Calculated properties

When Fe incorporated on the Mg sublattice in MgO (magnesium monoxide) (charge +2, spin 2, about D4h symmetry, nucleus: Mg with 6 O at 2.05 to 2.16 Å, 3.01 Å from the atom with the most spin, mean of 8 alike) is calculated with HSE06, the CQ(²⁵Mg) is 2.40 MHz, the nuclear quadrupole coupling asymmetry η is 0.61 and the spin density integrated over the atom's Voronoi cell is 0.000 electrons.